Q: What does WC give for Ca2NbNi3As4 [C222]?
A: The D(E) averaged from about 0.4 eV below to about 0.4 eV above E<sub>F</sub> is 0.504 states/eV per atom.

Q: What does DFT (PBEsol) give for the (110) surface of WMo3 [Fm-3m] (4.4 Å film)?
A: The E<sub>vac</sub> − E<sub>F</sub> is 4.5 eV.

Task: estimate the DFT (PBEsol) result for BaPdSn [#198].
Answer: lowest optical phonon frequency at Γ (imaginary shown as negative) 38.35 cm⁻¹

Q: What does r2SCAN+D3(BJ)-ATM give for ScNbRuRh(110) [#216] (slab thickness = 13.4 Å)?
A: The E<sub>surf</sub> is 2.0 J m⁻².

Task: estimate the DFT-LDA result for NbPd<sub>2</sub>Al<sub>3</sub>(101) [#123] (slab thickness = 11.3 Å) (remark: doubtful).
Answer: D(E) averaged from about 0.2 eV below to about 0.2 eV above E<sub>F</sub> 0.468 states/eV per atom

Q: What does DFT (r2SCAN) give for Ga substituting for Zn in Zn4B6O13 [I-43m] (1 in 8)?
A: The unit-cell parameter a is 7.481 Å, the average of the 4 shortest interatomic distances from the doping site is 2.038 Å and the lattice volume change on a per-atom basis is 0.742 %.

Q: What does HISS give for ordered Rb<sub>0.5</sub>K<sub>0.5</sub>SbS<sub>2</sub>(100) [#5] (slab thickness = 7.6 Å)?
A: The CBM depth below vacuum is 2.0 eV.

Task: estimate the DFT (r2SCAN) result for the (100) surface of IrRh2Zn [I4/mmm] (5.7 Å film).
Answer: mean NN distance 2.622 Å, slab thickness between the outermost nuclei 3.850 Å and minimum distance between any two atoms 2.603 Å

Task: estimate the WC result for a (001)-oriented film of ScNbGe (≈7-Å-thick layer, indices in the ordered crystal's lattice basis).
Answer: D(E) averaged from about 0.2 eV below to about 0.2 eV above E<sub>F</sub> 0.933 states/eV per atom

Q: What does hybrid DFT (HSE06) give for Cd<sub>In</sub> (site 2 of 2) in ordered Sc<sub>0.25</sub>In<sub>0.5</sub>Ga<sub>0.25</sub>N [#160] (1-in-8 replacement) (remark: doubtful: a missing or small moment may come from starting with too little spin, or none)?
A: The computed largest energy gap near the Fermi level is 2.065 eV and the computed E<sub>LUMO</sub> − E<sub>HOMO</sub> is 0.000 eV.

Task: estimate the DFT (r2SCAN) result for Ga<sub>Si</sub> in Cs<sub>2</sub>SiF<sub>6</sub> [#225] (1-in-4 replacement) (remark: doubtful).
Answer: substitutional energy 7.0 eV

Q: What does hybrid DFT (HSE06) give for Zr<sub>V</sub> in Sc<sub>3</sub>VO<sub>7</sub> [#20] (1-in-4 replacement)?
A: The computed largest energy gap near the Fermi level is 2.951 eV and the computed E<sub>LUMO</sub> − E<sub>HOMO</sub> is 0.000 eV.

Q: What does BEEF-vdW give for Nd<sub>2</sub>CuZn<sub>4</sub>Ga<sub>3</sub> [#115]?
A: The net magnetic moment μ is 0.8 μB/atom.

Q: What does hybrid DFT (HSE06) give for neutral O<sub>i</sub> in YSc<sub>2</sub>GaN [#123] (30-atom supercell, elemental reference states) (remark: doubtful: it includes the strain energy of another functional's geometry)?
A: The E<sub>f</sub> is -4.2 eV.

Task: estimate the DFT (r2SCAN) result for Sc<sub>2</sub>Pd<sub>4</sub>ZnIn(10-10) [#166] (slab thickness = 3.9 Å).
Answer: E<sub>vac</sub> − E<sub>F</sub> 3.7 eV

Task: estimate the DFT (r2SCAN) result for ZnRu<sub>7</sub>Si<sub>8</sub> [#139] (near configuration).
Answer: shortest Zn···Zn pair distance d<sub>min</sub> 2.908 Å